Within PBEsol, the (101) surface of Ca5Mg4Al [P4/mmm] (7.6 Å film) is found to have an electron work function of 2.95 eV.
Within r²SCAN, the (100) surface of TaRuRhGa [I-4m2] (10.3 Å film) is found to have an electron work function of 4.64 eV.
Within HSE06, the (100) surface of YAu2Ga2 [P4/nmm] (4.3 Å film) (remark: doubtful: the cells may differ in a second way, such as a distortion that only some of them made, so their differences needn't come from the stated change) is found to have an electron work function of 4.07 eV.
A (110)-oriented film of Pd2TaZn (ca. 8 Å thick, outermost palladium exchanged for rhodium) was studied in PBEsol, where its electron work function equals 4.71 eV.
AlC2Hf4Te (11-20) [P-6m2] (t_film = 6.7 Å) was studied in PBEsol, where its electron work function equals 3.66 eV.
The (010) surface of BaPtAuBiSb [P21/m] (9.6 Å film) was studied in MVS, where its electron work function equals 3.79 eV.
Within MS-PBEl, Ag2ClF2 (001) [Fddd] (t_film = 9.5 Å) is found to have an electron work function of 6.15 eV.
tungsten dioxide (110) [Fm-3m] (t_film = 3.5 Å) was studied in OFR2, where its electron work function equals 3.77 eV. In the lab, WO2 (P21/c) shows a work function of 4.95 eV.
AlAuCa (10-10) [P-62m] (t_film = 6.2 Å) was studied in r²SCAN, where its electron work function equals 2.73 eV.
Within rev-vdW-DF2, ordered InTe0.4Se0.2S0.4 (11-20) [R-3m] (t_film = 8.3 Å) is found to have an electron work function of 4.42 eV.
hafnium indium carbide (11-20) [R3m] (t_film = 4.9 Å) was studied in r²SCAN+SOC, where its electron work function equals 3.66 eV.
The (001) surface of Ca4Ir [I41/amd] (4.0 Å film) was studied in vdW-DF (remark: doubtful), where its electron work function equals 1.60 eV.
Within r²SCAN+SOC, the (10-10) surface of Mg6In2Ga [P-62m] (20.8 Å film) is found to have an electron work function of 3.96 eV.
Within BEEF-vdW, AlErNi (10-10) [P-62m] (t_film = 6.0 Å) is found to have an electron work function of 3.07 eV.
Within r²SCAN, NiPt8 (001) [I4/mmm] (t_film = 7.7 Å) is found to have an electron work function of 5.58 eV.
CaGa2Ru (100) [Pnma] (t_film = 11.0 Å) was studied in r²SCAN, where its electron work function equals 4.11 eV.